Computed values

Cu2SnTe3 [Imm2, orthorhombic], P = 2 GPa
functional: r²SCAN
bulk modulus B: 61 GPa

Pd2NiGe4 [R-3m]
functional: SevenNet-l3i5 (machine-learned potential)
bulk modulus B: 107 GPa

BaPd2Si2 [P4/nmm, tetragonal]
functional: r²SCAN
bulk modulus B: 44 GPa

NbVSe4 [Pm, monoclinic]
functional: r²SCAN+D3(BJ)
bulk modulus B: 43 GPa

HfSn2S4Se2 [P-3m1, trigonal]
functional: MACE-MPA-0+D3(BJ) (machine-learned potential)
bulk modulus B: 39 GPa

MoNi8 [I4/mmm, tetragonal]
functional: EAM (force field)
bulk modulus B: 170 GPa

Sc3Au2Hg [P4/mmm, tetragonal]
functional: PBEsol
bulk modulus B: 106 GPa

TiFeCoIn [F-43m, cubic]
functional: PBEsol
bulk modulus B: 190 GPa

HfTa2SiC4 [R3m, rhombohedral]
functional: SevenNet-l3i5 (machine-learned potential)
bulk modulus B: 255 GPa

Au2Pd3NiIn2 [Amm2, orthorhombic]
functional: MACE-MPA-0 (machine-learned potential)
bulk modulus B: 124 GPa

Ga3Al2As2Sb3 [I-4m2]
functional: PBEsol
bulk modulus B: 58 GPa

CaTl2I4 [C2/m, monoclinic]
functional: PBEsol
bulk modulus B: 12 GPa